According to PBE, ClGaS (Pmn2$_1$, orthorhombic) has a volume per atom of 30 A^3/atom. According to r2SCAN, the Hf-Al compound HfAl$_2$ (Fd$\bar{3}$m, cubic) has a compression modulus of 128 GPa. At the PBE level, the Mg-Ga compound MgGa$_2$ (P6$_3$/mmc, hexagonal) shows a crystal density of 4.70 g/cm³, a signed distance to the hull of all other phases (positive above) of 7 meV atom⁻¹, a cohesive energy of 2.37 eV/atom and a DOS at E$_F$ of 0.29 per eV per atom. At the r2SCAN level, C$_3$MnS (C2/m, monoclinic) shows a net spin moment of 0.0 Bohr magnetons per atom. At the r²SCAN+U level, ZnFeO$_2$ (zinc iron oxide) (Fdd2, orthorhombic) shows a max. atomic moment of 3.29 Bohr magnetons, a saturation magnetisation μ_0M_s of 0.00 T and a magnetic energy difference ΔE = E$_{other}$ − E$_{FM}$ (lowest-energy other order) of -69 meV per magnetic atom. According to r2SCAN, Cs2PtCl5 (P4/mmm) has a volume per atom of 34 A^3/atom. According to r2SCAN, Ac$_2$NiTiO$_6$ (actinium nickel titanium oxide) (R$\bar{3}$, rhombohedral) has a max. atomic moment of 1.63 Bohr magnetons, a saturation magnetisation μ_0M_s of 0.00 T and a magnetic energy difference ΔE = E$_{other}$ − E$_{FM}$ (lowest-energy other order) of -14 meV per magnetic atom. According to r2SCAN, RbLuO$_2$ (rubidium lutetium oxide) (R$\bar{3}$m, rhombohedral) has a static k value of 15. At the PBE level, GdRh$_2$Si$_2$ (gadolinium rhodium silicide) (I4/mmm, tetragonal) shows a max. atomic moment of 7.02 Bohr magnetons, a saturation magnetisation μ_0M_s of 0.00 T, a magnitude of the spin polarisation of the Fermi-level density of states of 0.0 % and a magnetic energy difference ΔE = E$_{other}$ − E$_{FM}$ (lowest-energy other order) of -20 meV per magnetic atom. According to r²SCAN+rVV10, Au$_3$ClSe (R3m, rhombohedral) has a net spin moment of 0.0 Bohr magnetons per atom. At the r2SCAN level, NaInTe$_2$ (sodium indium telluride) (I4/mcm, tetragonal) shows a ΔE$_f$ of -0.7 eV/atom. According to r2SCAN, Zr$_5$Pb$_2$C$_3$ (zirconium lead carbide) (R$\bar{3}$m, rhombohedral) has a compression modulus of 139 GPa.